First-principles data

Sc$_{2}$FeCo$_{3}$ [R$\bar{3}$m], -0.8% biaxial strain in the (0001) plane by PBEsol → density of states within about 0.2 eV of the Fermi energy 1.166 states/eV per atom, DOS spin polarization near E$_{F}$ -17.20 %, largest local spin magnetic moment μ$_{spin}$ 1.748 μB, E$_{MCA}$ (positive: easy axis, negative: easy plane) -0.061 meV/atom, MAE per unit volume (positive for easy-axis anisotropy) -0.756 MJ/m³, orbital magnetic moment of the most magnetic element 0.042 μB
YRu [Pm$\bar{3}$m], -0.75% uniaxial strain along [111] by AM05 → density of states within about 0.2 eV of the Fermi energy 0.915 states/eV per atom, mean Fermi velocity ⟨v$_{F}$⟩ 5.325 10⁵ m/s, strain energy per atom 0.312 meV/atom, uniaxial stress (tension positive) -0.731 GPa
In2Cu3 [R-3m] by r²SCAN → density of states within about 0.2 eV of the Fermi energy 0.345 states/eV per atom
Ti$_{2}$W$_{5}$ [Fmmm], -2.25% biaxial strain in the (001) plane, other dimensions held by PBEsol → density of states within about 0.2 eV of the Fermi energy 0.860 states/eV per atom, strain energy per atom 32.01 meV/atom, mean in-plane stress (negative in compression) -14.99 GPa
Bi$_{3}$Sb$_{2}$Se$_{2}$ [C2/m] by PBEsol → density of states within about 0.2 eV of the Fermi energy 0.312 states/eV per atom
AuSn [P4/mmm] by rSCAN → density of states within about 0.2 eV of the Fermi energy 0.421 states/eV per atom, mean Fermi velocity ⟨v$_{F}$⟩ 12.44 10⁵ m/s
ScVMo$_{4}$ [C2/m] by PBEsol → density of states within about 0.2 eV of the Fermi energy 0.815 states/eV per atom
YPd$_{5}$Al$_{2}$ [I4/mmm], at 5 GPa by BEEF-vdW → density of states within about 0.2 eV of the Fermi energy 0.288 states/eV per atom
Ag5Cu [P4/mmm] by HSE06 → density of states within about 0.2 eV of the Fermi energy 0.222 states/eV per atom
MgSc$_{2}$ZrO [P4/mmm] by TPSS → density of states within about 0.2 eV of the Fermi energy 0.620 states/eV per atom
V$_{2}$AlC MAX phase [P6$_{3}$/mmc], +1.5% biaxial strain in the (10-10) plane by PBEsol → density of states within about 0.2 eV of the Fermi energy 0.574 states/eV per atom, strain energy per atom 6.261 meV/atom, mean in-plane stress (negative in compression) 5.743 GPa
TiRuAl$_{5}$ [P4/mmm], -2% biaxial strain in the (001) plane by HSE06 → density of states within about 0.2 eV of the Fermi energy 0.257 states/eV per atom